First-principles data

Within HSE06, O vacancy with 2 added F atoms near the amorphous HfO2/amorphous In2O3 interface (5.4 Å from interface 1 on the amorphous HfO2 side) (remark: one site in one model; shallow levels aren't counted) is found to have a thermodynamically stable charge state for all Fermi levels in the gap of amorphous In2O3 of 0.00 e.